DFT results

triclinic PdSeBr2 (space group P-1, triclinic) was studied in r2SCAN+rVV10 shifted to the HSE06 gap, where its refractive index in the long-wavelength limit equals 2.96, its ion-clamped dielectric constant equals 8.73, its index of refraction n for 589 nm light equals 4.01, its long-wavelength birefringence equals 0.559, its optical anisotropy Δn (589 nm) equals 0.961 and its E_onset (direct absorption, α = 1/μm) equals 1.99 eV.
tetragonal Ba3Dy2O5Cl2 (space group I4/mmm, tetragonal) was studied in r2SCAN shifted to the HSE06 gap, where its refractive index in the long-wavelength limit equals 1.87, its ion-clamped dielectric constant equals 3.50, its index of refraction n for 589 nm light equals 1.90, its long-wavelength birefringence equals 0.005, its optical anisotropy Δn (589 nm) equals 0.005 and its constringence equals 41.
Within r2SCAN+rVV10 shifted to the HSE06 gap, Rb2KAu3Sb2 (space group R-3m) is found to have a refractive index in the long-wavelength limit of 3.02, an ion-clamped dielectric constant of 9.14, an index of refraction n for 589 nm light of 4.27, a long-wavelength birefringence of 0.027, an optical anisotropy Δn (589 nm) of 0.041 and an E_onset (direct absorption, α = 1/μm) of 1.80 eV.
Within r2SCAN+rVV10 shifted to the HSE06 gap, tetragonal CsTlTe2 (space group I4/mcm, tetragonal) is found to have a refractive index in the long-wavelength limit of 2.83, an ion-clamped dielectric constant of 7.99, an index of refraction n for 589 nm light of 4.02, a long-wavelength birefringence of 0.352, an optical anisotropy Δn (589 nm) of 0.288 and an E_onset (direct absorption, α = 1/μm) of 1.87 eV.
orthorhombic KMnVS3 (space group Cmcm, orthorhombic) was studied in r2SCAN shifted to the HSE06 gap, where its refractive index in the long-wavelength limit equals 2.92, its ion-clamped dielectric constant equals 8.53, its index of refraction n for 589 nm light equals 2.20, its long-wavelength birefringence equals 1.379, its optical anisotropy Δn (589 nm) equals 1.471 and its E_onset (direct absorption, α = 1/μm) equals 1.26 eV.
monoclinic Na2UGeSe4 (space group P2/m, monoclinic) was studied in r2SCAN+rVV10 shifted to the HSE06 gap, where its refractive index in the long-wavelength limit equals 2.66, its ion-clamped dielectric constant equals 7.09, its index of refraction n for 589 nm light equals 2.99, its long-wavelength birefringence equals 0.328, its optical anisotropy Δn (589 nm) equals 0.605 and its E_onset (direct absorption, α = 1/μm) equals 2.13 eV.
tetragonal PuOBr (space group P4/nmm, tetragonal) was studied in r2SCAN shifted to the HSE06 gap, where its refractive index in the long-wavelength limit equals 2.06, its ion-clamped dielectric constant equals 4.25, its index of refraction n for 589 nm light equals 2.14, its long-wavelength birefringence equals 0.165, its optical anisotropy Δn (589 nm) equals 0.237 and its constringence equals 12.
monoclinic CsFeScF6 (space group C2, monoclinic) was studied in r2SCAN+U shifted to the HSE06 gap, where its refractive index in the long-wavelength limit equals 1.45, its ion-clamped dielectric constant equals 2.10, its index of refraction n for 589 nm light equals 1.46, its long-wavelength birefringence equals 0.012, its optical anisotropy Δn (589 nm) equals 0.012 and its constringence equals 68.
Within r2SCAN+rVV10 shifted to the HSE06 gap, triclinic Hg2SbF5 (space group P1, triclinic) is found to have a refractive index in the long-wavelength limit of 2.04, an ion-clamped dielectric constant of 4.18, an index of refraction n for 589 nm light of 2.19, a long-wavelength birefringence of 0.620, an optical anisotropy Δn (589 nm) of 0.860 and an E_onset (direct absorption, α = 1/μm) of 3.15 eV.
orthorhombic CsCuNpTe3 (space group Cmcm, orthorhombic) was studied in r2SCAN+rVV10 shifted to the HSE06 gap, where its refractive index in the long-wavelength limit equals 2.79, its ion-clamped dielectric constant equals 7.78, its index of refraction n for 589 nm light equals 2.89, its long-wavelength birefringence equals 0.475, its optical anisotropy Δn (589 nm) equals 0.503 and its E_onset (direct absorption, α = 1/μm) equals 1.61 eV.
Within r2SCAN+rVV10 shifted to the HSE06 gap, monoclinic C3H9AlCl2OSi (space group P21/c, monoclinic) is found to have a refractive index in the long-wavelength limit of 1.55, an ion-clamped dielectric constant of 2.41, an index of refraction n for 589 nm light of 1.57, a long-wavelength birefringence of 0.019, an optical anisotropy Δn (589 nm) of 0.020 and a constringence of 58.
Within r2SCAN shifted to the HSE06 gap, orthorhombic Nd2CuO4 (space group Cmce, orthorhombic) is found to have a refractive index in the long-wavelength limit of 2.17, an ion-clamped dielectric constant of 4.70, an index of refraction n for 589 nm light of 2.25, a long-wavelength birefringence of 0.224, an optical anisotropy Δn (589 nm) of 0.307 and a constringence of 17.
Within r2SCAN+U shifted to the HSE06 gap, tetragonal Mg30CrVO32 (space group P4/mmm, tetragonal) is found to have a refractive index in the long-wavelength limit of 1.70, an ion-clamped dielectric constant of 2.89, an index of refraction n for 589 nm light of 1.72, a long-wavelength birefringence of 0.005, an optical anisotropy Δn (589 nm) of 0.006 and a constringence of 64.
Within r2SCAN shifted to the HSE06 gap, elpasolite Cs2KYbF6 is found to have a refractive index in the long-wavelength limit of 1.40, an ion-clamped dielectric constant of 1.96, an index of refraction n for 589 nm light of 1.40, a constringence of 160, an E_onset (direct absorption, α = 1/μm) of 9.09 eV and a computed E_onset − Eg of 2.30 eV.
Within r2SCAN shifted to the HSE06 gap, Na2PH (space group Cmcm) is found to have a refractive index in the long-wavelength limit of 2.06, an ion-clamped dielectric constant of 4.26, an index of refraction n for 589 nm light of 2.31, a long-wavelength birefringence of 0.195, an optical anisotropy Δn (589 nm) of 0.418 and an E_onset (direct absorption, α = 1/μm) of 2.22 eV.
Within r2SCAN+U shifted to the HSE06 gap, monoclinic MnPdO4 (space group P21/c, monoclinic) is found to have a refractive index in the long-wavelength limit of 3.25, an ion-clamped dielectric constant of 10.5, an index of refraction n for 589 nm light of 3.62, a long-wavelength birefringence of 0.146, an optical anisotropy Δn (589 nm) of 0.314 and an E_onset (direct absorption, α = 1/μm) of 1.68 eV.
Within r2SCAN+rVV10 shifted to the HSE06 gap, monoclinic Li3YBr4Cl2 (space group C2, monoclinic) is found to have a refractive index in the long-wavelength limit of 1.81, an ion-clamped dielectric constant of 3.28, an index of refraction n for 589 nm light of 1.84, a long-wavelength birefringence of 0.028, an optical anisotropy Δn (589 nm) of 0.031 and a constringence of 35.
Mg4MnN4 (space group P-1) was studied in r2SCAN shifted to the HSE06 gap, where its refractive index in the long-wavelength limit equals 2.62, its ion-clamped dielectric constant equals 6.86, its index of refraction n for 589 nm light equals 2.56, its long-wavelength birefringence equals 0.433, its optical anisotropy Δn (589 nm) equals 0.614 and its E_onset (direct absorption, α = 1/μm) equals 1.52 eV.
monoclinic GaSeBr7 (space group Pc, monoclinic) was studied in r2SCAN+rVV10 shifted to the HSE06 gap, where its refractive index in the long-wavelength limit equals 2.15, its ion-clamped dielectric constant equals 4.61, its index of refraction n for 589 nm light equals 2.32, its long-wavelength birefringence equals 0.112, its optical anisotropy Δn (589 nm) equals 0.139 and its constringence equals 7.5.
Within r2SCAN+rVV10 shifted to the HSE06 gap, orthorhombic ordered ZrSe0.5S1.5 (space group Pmn21, orthorhombic) is found to have a refractive index in the long-wavelength limit of 2.94, an ion-clamped dielectric constant of 8.66, an index of refraction n for 589 nm light of 3.74, a long-wavelength birefringence of 0.499, an optical anisotropy Δn (589 nm) of 1.097 and an E_onset (direct absorption, α = 1/μm) of 2.09 eV.
B2P2N2Br4Cl6 (space group Cmce) was studied in r2SCAN+rVV10 shifted to the HSE06 gap, where its refractive index in the long-wavelength limit equals 1.78, its ion-clamped dielectric constant equals 3.18, its index of refraction n for 589 nm light equals 1.82, its long-wavelength birefringence equals 0.078, its optical anisotropy Δn (589 nm) equals 0.082 and its constringence equals 34.
monoclinic Rb2UO2F4 (space group C2/m, monoclinic) was studied in r2SCAN shifted to the HSE06 gap with spin–orbit coupling, where its refractive index in the long-wavelength limit equals 1.57, its ion-clamped dielectric constant equals 2.47, its index of refraction n for 589 nm light equals 1.59, its long-wavelength birefringence equals 0.155, its optical anisotropy Δn (589 nm) equals 0.161 and its constringence equals 63.
monoclinic C12H14O4S (space group P21, monoclinic) was studied in r2SCAN+rVV10 shifted to the HSE06 gap, where its refractive index in the long-wavelength limit equals 1.70, its ion-clamped dielectric constant equals 2.90, its index of refraction n for 589 nm light equals 1.73, its long-wavelength birefringence equals 0.146, its optical anisotropy Δn (589 nm) equals 0.161 and its constringence equals 32.
monoclinic TlRhBr6 (space group C2/m, monoclinic) was studied in r2SCAN+rVV10 shifted to the HSE06 gap, where its refractive index in the long-wavelength limit equals 2.33, its ion-clamped dielectric constant equals 5.45, its index of refraction n for 589 nm light equals 2.81, its long-wavelength birefringence equals 0.378, its optical anisotropy Δn (589 nm) equals 0.722 and its E_onset (direct absorption, α = 1/μm) equals 2.18 eV.